We ran HSE on Ca3MgLa2Pt4 (C222) (remark: doubtful: it includes the strain energy of another functional's geometry) and found that its mixing energy relative to Mg$_2$LaPt$_2$ and Ca$_2$LaPt$_2$ in the I4/mmm structure is 6.003 meV per atom. When CaMg3La2Pt4 (C222) is calculated with vdW-DF-C09 (remark: doubtful: it includes the strain energy of another functional's geometry), the mixing energy relative to Mg$_2$LaPt$_2$ and Ca$_2$LaPt$_2$ in the I4/mmm structure is 6.851 meV per atom.